First-principles data

RPBE on r²SCAN geometries run on Ti2CN in No. 141, diffusion of Ti-site Sn via Ti vacancies, an ordered alloy (remark: the same calculation in r2SCAN missed its lab check) finished: diffusion activation energy at constant vacancy concentration = 3.75 eV
r2SCAN meta-GGA run on IrAl in No. 221, vacancy-assisted Sc migration, on Ir's site, paired with a vacancy of Ir (remark: this method missed its lab check; the ideal crystal is unstable in this method; may not be converged with the cell's size; an upper bound) finished: diffusion activation energy at constant vacancy concentration = 4.75 eV
optB86b-vdW on r²SCAN geometries run on NiSi in No. 62, vacancy-assisted Cd migration, on Si's site, paired with a vacancy of Si, axes b < a < c (remark: the same calculation in r2SCAN missed its lab check; an upper bound) finished: diffusion activation energy at constant vacancy concentration = 1.48 eV
optB86b-vdW on r²SCAN geometries run on VN in No. 187, vacancy-assisted In migration, on V's site, paired with a vacancy of V (remark: the same calculation in r2SCAN missed its lab check; a structure wasn't relaxed in its final electronic state) finished: diffusion activation energy at constant vacancy concentration = 1.94 eV
optB86b-vdW on r²SCAN geometries run on Ni3Si in No. 221, vacancy-assisted K migration, on Ni's site, paired with a vacancy of Ni (remark: the same calculation in r2SCAN missed its lab check) finished: diffusion activation energy at constant vacancy concentration = 0.44 eV
PBEsol on r²SCAN geometries run on Ni2Al3 in No. 164, vacancy-assisted W migration, on Ni's site, paired with a vacancy of Ni (remark: the same calculation in r2SCAN missed its lab check; an upper bound) finished: diffusion activation energy at constant vacancy concentration = 1.58 eV
PBEsol on r²SCAN geometries run on Nb2N in No. 162, vacancy-assisted Cd migration, on Nb's site, paired with a vacancy of Nb (remark: the same calculation in r2SCAN missed its lab check) finished: diffusion activation energy at constant vacancy concentration = 3.07 eV
r2SCAN meta-GGA run on TaSi2 in No. 180, vacancy-assisted In migration, on Si's site, paired with a vacancy of Si (remark: this method missed its lab check) finished: diffusion activation energy at constant vacancy concentration = 0.77 eV
PBEsol on r²SCAN geometries run on MoC in No. 187, vacancy-assisted Bi migration, on C's site, paired with a vacancy of C (remark: the same calculation in r2SCAN missed its lab check) finished: diffusion activation energy at constant vacancy concentration = 3.26 eV
RPBE on r²SCAN geometries run on ZrC in No. 225, vacancy-assisted Bi migration, on Zr's site, paired with a vacancy of Zr (remark: the same calculation in r2SCAN missed its lab check; an upper bound; a lower path may be missing) finished: diffusion activation energy at constant vacancy concentration = 2.43 eV
PBEsol on r²SCAN geometries run on TiB2 in P6/mmm, La migration by the vacancy mechanism, on Ti's site, paired with a vacancy of Ti (remark: the same calculation in r2SCAN missed its lab check; may not be converged with the cell's size) finished: diffusion activation energy at constant vacancy concentration = 5.59 eV
r2SCAN meta-GGA run on TaN in No. 187, vacancy-assisted Sn migration, on N's site, paired with a vacancy of N (remark: this method missed its lab check; may not be converged with the cell's size; a structure wasn't relaxed in its final electronic state) finished: diffusion activation energy at constant vacancy concentration = 3.98 eV
PBEsol on r²SCAN geometries run on OsAl in Pm-3m, Ca migration by the vacancy mechanism, on Os's site, paired with a vacancy of Os (remark: the same calculation in r2SCAN missed its lab check; an upper bound) finished: diffusion activation energy at constant vacancy concentration = 2.59 eV
RPBE on r²SCAN geometries run on TaB2 in No. 191, vacancy-assisted Li migration, on Ta's site, paired with a vacancy of Ta (remark: the same calculation in r2SCAN missed its lab check) finished: diffusion activation energy at constant vacancy concentration = 5.88 eV
r2SCAN meta-GGA run on TiAl3 in No. 139, vacancy-assisted Be migration, on Al's site, paired with a vacancy of Al (remark: this method missed its lab check) finished: diffusion activation energy at constant vacancy concentration = 1.14 eV
PBEsol on r²SCAN geometries run on Ti2AlC in No. 194, vacancy-assisted In migration, on Al's site, paired with a vacancy of Al (remark: the same calculation in r2SCAN missed its lab check) finished: diffusion activation energy at constant vacancy concentration = 0.75 eV
optB86b-vdW on r²SCAN geometries run on NiAl in Pm-3m, Os migration by the vacancy mechanism, starting from Os on Al's site and a vacancy of Al, whose lowest pair has Os moved to Ni's site (remark: the same calculation in r2SCAN missed its lab check; a lower, disordered structure isn't counted; an upper bound) finished: diffusion activation energy at constant vacancy concentration = 1.63 eV
PBEsol on r²SCAN geometries run on TiN in No. 225, vacancy-assisted Cd migration, on Ti's site, paired with a vacancy of Ti (remark: the same calculation in r2SCAN missed its lab check) finished: diffusion activation energy at constant vacancy concentration = 3.64 eV
RPBE on r²SCAN geometries run on RhAl in Pm-3m, V migration by the vacancy mechanism, on Rh's site, paired with a vacancy of Rh (remark: the same calculation in r2SCAN missed its lab check; an upper bound) finished: diffusion activation energy at constant vacancy concentration = 3.15 eV
RPBE on r²SCAN geometries run on RhSi in Pnma, Ge migration by the vacancy mechanism, on Si's site, paired with a vacancy of Si, axes b < a < c (remark: the same calculation in r2SCAN missed its lab check) finished: diffusion activation energy at constant vacancy concentration = 0.89 eV
RPBE on r²SCAN geometries run on IrSi in No. 62, vacancy-assisted Mn migration, on Ir's site, paired with a vacancy of Ir, axes b < a < c (remark: the same calculation in r2SCAN missed its lab check) finished: diffusion activation energy at constant vacancy concentration = 2.42 eV
optB86b-vdW on r²SCAN geometries run on Ta2AlC in No. 194, vacancy-assisted La migration, on Al's site, paired with a vacancy of Al (remark: the same calculation in r2SCAN missed its lab check; an upper bound) finished: diffusion activation energy at constant vacancy concentration = 0.19 eV
r2SCAN meta-GGA run on Ni2Si in No. 62, vacancy-assisted Ir migration, on Ni's site, paired with a vacancy of Ni, axes b < a < c (remark: this method missed its lab check) finished: diffusion activation energy at constant vacancy concentration = 1.27 eV
RPBE on r²SCAN geometries run on V2AlC in No. 194, vacancy-assisted Ta migration, on Al's site, paired with a vacancy of Al (remark: the same calculation in r2SCAN missed its lab check) finished: diffusion activation energy at constant vacancy concentration = 1.18 eV
RPBE on r²SCAN geometries run on Nb4N3 in No. 139, vacancy-assisted Mg migration, on Nb's site, paired with a vacancy of Nb (remark: the same calculation in r2SCAN missed its lab check) finished: diffusion activation energy at constant vacancy concentration = 3.28 eV
r2SCAN meta-GGA run on NbC in No. 225, vacancy-assisted Ti migration, on Nb's site, paired with a vacancy of Nb (remark: this method missed its lab check) finished: diffusion activation energy at constant vacancy concentration = 4.99 eV
RPBE on r²SCAN geometries run on NbN in No. 187, vacancy-assisted Re migration, on Nb's site, paired with a vacancy of Nb (remark: the same calculation in r2SCAN missed its lab check) finished: diffusion activation energy at constant vacancy concentration = 2.86 eV
RPBE on r²SCAN geometries run on PtAl2 in Fm-3m, Pd migration by the vacancy mechanism, on Al's site, paired with a vacancy of Al (remark: the same calculation in r2SCAN missed its lab check) finished: diffusion activation energy at constant vacancy concentration = 0.76 eV
r2SCAN meta-GGA run on ScAl in No. 221, vacancy-assisted Ga migration, on Al's site, paired with a vacancy of Al (remark: this method missed its lab check; the whole cell distorts, so it may depend on the cell's size; an upper bound) finished: diffusion activation energy at constant vacancy concentration = 2.66 eV
r2SCAN meta-GGA run on TiC in No. 225, vacancy-assisted Hf migration, on Ti's site, paired with a vacancy of Ti (remark: this method missed its lab check; a lower path may be missing) finished: diffusion activation energy at constant vacancy concentration = 5.81 eV
optB86b-vdW on r²SCAN geometries run on NiSi2 in Fm-3m, Li migration by the vacancy mechanism, on Si's site, paired with a vacancy of Si (remark: the same calculation in r2SCAN missed its lab check; may not be converged with the cell's size; an upper bound) finished: diffusion activation energy at constant vacancy concentration = 1.51 eV
PBEsol on r²SCAN geometries run on Mo2C in No. 60, vacancy-assisted Mn migration, on Mo's site, paired with a vacancy of Mo, axes a < c < b (remark: the same calculation in r2SCAN missed its lab check; a lower path may be missing) finished: diffusion activation energy at constant vacancy concentration = 2.58 eV